Computed values

DFT (PBEsol) gives caesium calcium chloride (CsCaCl3) (P4/mbm) a mean electronic relative permittivity of 2.847, a long-wavelength refractive index (mean over directions) of 1.687 and a birefringence (extraordinary less ordinary index) of 0.002. Experimentally, CsCaCl3 (Pm-3m) has a refractive index of 1.603 (at 589 nm).

r2SCAN meta-GGA predicts that Pb4Se2STe (Pm) (remark: doubtful: it relaxed to a cell whose proportions differ from the given one's by over 8%) has a mean electronic relative permittivity of 9.800 and a long-wavelength refractive index (mean over directions) of 3.131.